Computed values

[DD-PBE0] molecule of O2 occupying an interstice of a low-density amorphous InGaZnO4 network (mass density 5.24 g/cm³), at a site beside a void where it rests at charge 0 as a triplet O2 molecule, with O bonded to no metal, and O bonded to no metal, Fermi level at the conduction band minimum, against O2 gas (remark: a learned potential made the glass; not checked against measurements, and a related check on crystals missed; without dispersion; one site in one model): charged-state formation energy (q = 0) = 0.03 eV, charged-state formation energy (q = -1) = -0.74 eV, charged-state formation energy (q = -2) = -1.56 eV